With transition-state theory on ωB97M-V//r²SCAN+rVV10, we obtain for methylsilane adsorbed on dehydrated amorphous SiO₂ with 1.4 free OH groups per nm² and strained, exposed Si atoms (1.45 nm² cell) (remark: not checked against measurements; one patch of a glass that a learned potential made; the slab has a lower form) an Arrhenius activation energy Ea,des for desorption of the intact molecule, T = 250 °C of 0.35 eV, a 150 °C rate constant for desorption as the intact molecule, as log10(k/s⁻¹) of 11.0, a 250 °C rate constant for desorption as the intact molecule, as log10(k/s⁻¹) of 11.8, a 350 °C rate constant for desorption as the intact molecule, as log10(k/s⁻¹) of 12.3 and a 450 °C rate constant for desorption as the intact molecule, as log10(k/s⁻¹) of 12.6.
Calculations on TiCl4 adsorbed on a full inhibitor layer of acetylacetone (enol) (bound by Hacac + NH2* → C5H7O2* + NH3; 3.4 per nm²), less one molecule per cell, on NH₂/NH-terminated amorphous Si₃N₄ (4.3 NH₂/nm², 4.3 NH/nm²) (1.16 nm² cell) with transition-state theory on optB88-vdW//r²SCAN+rVV10 (remark: not checked against measurements; one patch of a glass that a learned potential made; the slab has a lower form; with estimated vibrations) yield an Arrhenius activation energy Ea,des for desorption of the intact molecule, T = 250 °C of 1.10 eV, a 150 °C rate constant for desorption as the intact molecule, as log10(k/s⁻¹) of 5.1, a 250 °C rate constant for desorption as the intact molecule, as log10(k/s⁻¹) of 7.6 and a 350 °C rate constant for desorption as the intact molecule, as log10(k/s⁻¹) of 9.3.